Calculated properties

Compound  Symmetry  Case  Method  Remark  Result
4H-SiC  P63mc, No. 186  complex of a vanadium substitutional on Si and an interstitial H atom, 4H polytype, charge -2, spin 1, on the quasi-cubic site of Si, about Cs symmetry, nucleus: Si with 4 C at 1.82 to 1.90 Å, 3.11 Å from the atom with the most spin, mean of 2 alike  r2SCAN on HSE06 geometries  -  atomic spin population (Voronoi partitioning) 0.011 electrons
zinc-blende InP  F-43m  Mn on In's site, charge -1, spin 5/2, about Td symmetry, nucleus: In with 4 P at 2.54 to 2.57 Å, 4.14 Å from the atom with the most spin, mean of 12 alike  HSE06  -  atomic spin population (Voronoi partitioning) 0.011 electrons; local s-channel spin population (PAW-sphere projection) 0.004 electrons; site-projected net spin of p character (PAW sphere) 0.006 electrons; integrated d spin density inside the atomic PAW sphere 0.002 electrons
monoclinic HfO2  P21/c  Ba on Hf's site next to Sn on Hf's site, charge -1, spin 1/2, about C1 symmetry, nucleus: Hf with 8 O at 2.05 to 2.85 Å, 2.14 Å from the atom with the most spin  PBEsol on HSE06 geometries  -  atomic spin population (Voronoi partitioning) -0.006 electrons
GaP  -  Cr substitutional on Ga (Cr_Ga), charge 0, spin 3/2, about C3v symmetry, nucleus: P with 4 Ga at 2.36 to 2.37 Å, 5.93 Å from the atom with the most spin, mean of 6 alike  PBEsol on HSE06 geometries  -  atomic spin population (Voronoi partitioning) -0.009 electrons
rutile SnO2  -  Ta–vacancy defect pair (Ta_Sn–V_Sn), charge -2, spin 1/2, about C1 symmetry, nucleus: Sn with 6 O at 1.97 to 2.10 Å, 5.07 Å from the atom with the most spin  PBEsol on HSE06 geometries  -  atomic spin population (Voronoi partitioning) 0.000 electrons
C  Fd-3m, No. 227  substitutional Nb (Nb_C), charge 0, spin 1/2, about D2d symmetry, nucleus: C with 4 C at 1.54 to 1.56 Å, 2.95 Å from the atom with the most spin, mean of 8 alike  r2SCAN on HSE06 geometries  -  atomic spin population (Voronoi partitioning) 0.004 electrons
hafnon (HfSiO4)  -  Si–Si defect pair (Si_Hf–Si_Hf), charge +3, spin 3/2, about C1 symmetry, nucleus: Si with 4 O at 1.60 to 1.70 Å, 1.7 Å from the atom with the most spin  HSE06  -  atomic spin population (Voronoi partitioning) -0.005 electrons; local s-channel spin population (PAW-sphere projection) -0.004 electrons; site-projected net spin of p character (PAW sphere) -0.009 electrons; integrated d spin density inside the atomic PAW sphere 0.002 electrons
β-Si3N4  -  interstitial Ir atom (Ir_i), charge 0, spin 1/2, about C1 symmetry, nucleus: Si with 4 N at 1.74 to 1.82 Å and 1 Ir at 2.34 Å, 2.34 Å from the atom with the most spin  r2SCAN on HSE06 geometries  -  atomic spin population (Voronoi partitioning) -0.004 electrons
ZnO  -  Pb substitutional on Zn (Pb_Zn), charge +1, spin 1/2, about C3v symmetry, nucleus: Pb with 4 O at 2.17 to 2.19 Å, part of the defect and with the most spin  PBEsol on HSE06 geometries  -  atomic spin population (Voronoi partitioning) 0.182 electrons
Ge  -  substitutional Cr (Cr_Ge), at the measured lattice, charge 0, spin 1, about Td symmetry, nucleus: Ge with 4 Ge at 2.45 Å, 6.21 Å from the atom with the most spin, mean of 12 alike  DD-PBE0 on HSE06 geometries  may be spin-contaminated  atomic spin population (Voronoi partitioning) -0.014 electrons
C-type Y2O3  -  N–H defect pair (N_O–H_i), charge +1, spin 1/2, about C1 symmetry, nucleus: Y with 5 O at 2.19 to 2.34 Å, 1 N at 2.40 Å and 1 H at 2.66 Å, 2.4 Å from the atom with the most spin  HSE06  this charge is never the stable one  atomic spin population (Voronoi partitioning) -0.001 electrons; local s-channel spin population (PAW-sphere projection) -0.001 electrons; site-projected net spin of p character (PAW sphere) -0.001 electrons; f-orbital spin population in the atom's PAW sphere 0.002 electrons
GaAs  -  Be–vacancy defect pair (Be_Ga–V_As), charge -1, spin 1/2, about Cs symmetry, nucleus: Ga with 3 As at 2.51 to 2.64 Å and 1 Ga at 2.85 Å, 3.55 Å from the atom with the most spin, mean of 2 alike  DD-PBE0 on HSE06 geometries  this charge is never the stable one  atomic spin population (Voronoi partitioning) 0.044 electrons
Si  -  Sb–Te defect pair (Sb_Si–Te_Si), charge 0, spin 1/2, about C3v symmetry, nucleus: Si with 4 Si at 2.35 to 2.36 Å, 5.72 Å from the atom with the most spin, mean of 6 alike  r2SCAN on HSE06 geometries  the cell is far too small for this state  atomic spin population (Voronoi partitioning) 0.007 electrons
monoclinic ZrO2  -  Cl–Sc defect pair (Cl_O–Sc_Zr), charge +1, spin 1/2, on the O site with 3 Zr at a mean 2.09 Å, about C1 symmetry, nucleus: Sc with 6 O at 2.01 to 2.30 Å and 1 Cl at 2.41 Å, part of the defect, 2.3 Å from the atom with the most spin  PBEsol on HSE06 geometries  this charge is never the stable one  atomic spin population (Voronoi partitioning) -0.005 electrons
low quartz (SiO2)  -  S–vacancy defect pair (S_O–V_O), charge +1, spin 1/2, about C1 symmetry, nucleus: Si with 2 O at 1.61 to 1.63 Å and 1 S at 2.10 Å, with the most spin  DD-PBE0 on HSE06 geometries  this charge is never the stable one  atomic spin population (Voronoi partitioning) 0.676 electrons
GaN  -  interstitial W atom (W_i), charge +2, spin 1, about Cs symmetry, nucleus: Ga with 4 N at 1.92 to 1.97 Å, 3.29 Å from the atom with the most spin, mean of 2 alike  r2SCAN on HSE06 geometries  -  atomic spin population (Voronoi partitioning) 0.011 electrons
Si2N2O  Cmc21  vanadium (V, which isn't a vacancy) on Si's site, charge -1, spin 1, about C1 symmetry, nucleus: V with 1 O at 1.81 Å and 3 N at 1.92 to 1.95 Å, part of the defect and with the most spin  r2SCAN on HSE06 geometries  -  atomic spin population (Voronoi partitioning) 1.803 electrons
A-type La2O3  -  Zr substitutional on La (Zr_La), charge 0, spin 1/2, about Cs symmetry, nucleus: La with 7 O at 2.32 to 2.79 Å, 3.72 Å from the atom with the most spin  r2SCAN on HSE06 geometries  this charge is never the stable one  atomic spin population (Voronoi partitioning) 0.010 electrons
HfZrO4  Pc, No. 7  Y–H defect pair (Y_Hf–H_i), polar orthorhombic phase, Hf and Zr in alternate (001) planes, charge -1, spin 1/2, about C1 symmetry, nucleus: Zr with 7 O at 2.10 to 2.30 Å and 1 H at 2.57 Å, with the most spin  PBEsol on HSE06 geometries  this charge is never the stable one  atomic spin population (Voronoi partitioning) 0.269 electrons
zincblende SiGe  -  interstitial Mn atom (Mn_i), an ordered alloy, charge 0, spin 3/2, about C3v symmetry, nucleus: Ge with 4 Si at 2.40 to 2.48 Å and 1 Mn at 2.77 Å, 2.77 Å from the atom with the most spin, mean of 3 alike  HSE06  the ground state is unsure  atomic spin population (Voronoi partitioning) -0.016 electrons; local s-channel spin population (PAW-sphere projection) 0.002 electrons; integrated d spin density inside the atomic PAW sphere -0.001 electrons
AlN  -  vanadium substitutional on Al, charge 0, spin 1, about C3v symmetry, nucleus: V with 4 N at 1.96 to 2.01 Å, part of the defect and with the most spin  HSE06  -  atomic spin population (Voronoi partitioning) 1.853 electrons; local s-channel spin population (PAW-sphere projection) 0.013 electrons; site-projected net spin of p character (PAW sphere) 0.009 electrons; integrated d spin density inside the atomic PAW sphere 1.806 electrons